Simulation summary

Compound	Symmetry	Case	expt.	Theory	Remark	Result
CTe2	R-3c	at 1 GPa	-	rVV10	-	cell volume per atom 30.8 Å³ per atom
ordered InAl$_{0.5}$Ga$_{2.5}$P$_{3}$Bi	Pm, #6	-	-	PBEsol+D3(BJ)	doubtful: it includes the strain energy of another functional's geometry	formation energy -0.09 eV/atom
ordered Cu$_{2}$Hf$_{0.5}$Zr$_{0.5}$Se$_{3}$	Pm, #6	under uniaxial strain of +1.6% in the [010] direction, other dimensions fixed	-	r2SCAN+D3(BJ)	-	computed band gap 0.63 eV
VZrInAl	P4mm, #99	-	-	r2SCAN+SOC	-	electronic density of states near the Fermi level (within about 0.2 eV) 0.603 states/eV per atom
ordered TiS$_{0.2}$Se$_{1.8}$	P3m1, #156	-	-	r2SCAN+D3(BJ)	-	incompressibility 37 GPa
Yb2O2S	P-3m1	at 3 GPa	Yb2O2S (La2O3 type, P-3m1) at ambient pressure: a = 3.723, c = 6.503 Å; Yb2O2S (P-3m1) at ambient pressure: density = 8.69 g/cm³ (X-ray)	HSE06 hybrid DFT	-	cell parameter a 3.668 angstrom; cell parameter along the c axis 6.414 angstrom; density 9.114 g/cm³; average nearest-neighbour interatomic distance 2.310 angstrom
C$_{6}$H$_{6}$N$_{4}$O$_{2}$	P-1, #2	(001) biaxial strain, ε = +1.5%	-	rVV10	-	computed band gap 2.35 eV
Sm2CN2O2	P-3m1	-	-	LDA+U	-	magnetic moment per atom 1.43 μB per atom
SrPtH$_{4}$	Immm, #71	[001]–[100] shear strain: +1.12%	-	HSE06 hybrid DFT	-	average nearest-neighbour interatomic distance 1.812 angstrom; shortest Sr–neighbor distance in the first coordination shell 2.683 angstrom; largest Sr–ligand distance in the first coordination shell 2.749 angstrom
La2Au6Al	P-3m1	-1.6% uniaxial strain along [0001]	-	r2SCAN meta-GGA	-	average Poisson strain 0.730 %
In$_{4}$Al$_{2}$NAs$_{5}$	P3m1, #156	-	-	PET-OMat-S+D3(BJ) (machine-learned potential)	-	formation energy -0.17 eV/atom
MgZrNi	P-62m, #189	-	-	r2SCAN meta-GGA	-	cell volume per atom 17.2 Å³ per atom
orthorhombic La2YMn4Sn4	Immm	-	-	DFT (PBEsol)	not the ground state	magnetic moment per atom 1.26 μB per atom
Ge$_{6}$SiC	P3m1, #156	(0001) biaxial strain, ε = -3.6%	-	HSE06 hybrid DFT	-	electronic density of states near the Fermi level (within about 0.2 eV) 0.057 states/eV per atom
BaMnAs	P4/nmm, #129	at 4.5 gigapascals	-	DFT-LDA	-	magnetic moment per atom 0.60 μB per atom
Heusler VFe$_{2}$Al	-	(001) biaxial strain, ε = +0.5%	-	SCAN	-	energy relative to the unstrained structure 0.980 meV atom⁻¹; mean in-plane normal stress in the tension-positive convention 3.001 GPa